{"compound": "As on Ga's site near the interface of Al2O3 on cation-terminated In0.5Ga0.5As(001)", "system": "0.6 Å into the In0.5Ga0.5As from interface 1, the upper cation-terminated (001) face of In0.5Ga0.5As against Al2O3, at a site bonded to 2 As + 2 O", "method": "hybrid DFT (HSE06)", "remark": "one site in one model; one charge is only metastable; not converged with the cell's size; this method missed its lab check", "0/-1 trap level above the In₀.₅Ga₀.₅As valence band edge [eV]": 1.64, "conduction band minimum of In₀.₅Ga₀.₅As minus the (0/-1) charge transition level [eV]": -1.12, "(0/-1) charge transition level above the a-Al₂O₃ VBM [eV]": 4.00, "E_CBM(a-Al₂O₃) − ε(0/-1) [eV]": 1.44, "0/-2 trap level above the In₀.₅Ga₀.₅As valence band edge [eV]": 1.63, "conduction band minimum of In₀.₅Ga₀.₅As minus the (0/-2) charge transition level [eV]": -1.11}